r2SCAN+U gives Co$_3$O$_5$ (C2/c, #15) (element: O) a principal component of the electric field gradient at the oxygen nucleus of -6.84 10²¹ V/m², a η$_Q$(O) of 0.37, an oxygen-17 nuclear quadrupole coupling constant (NQCC) of 4.23 MHz and a highest zero-field quadrupolar transition frequency of ¹⁷O of 1.24 MHz.